Computed values

We ran GGA-PBE on Mg2Zn3CdO6 in Cm, monoclinic and found that its energy of mixing from MgZn2O3 and MgCd2O3 in the Cm structure is 17.23 meV/atom.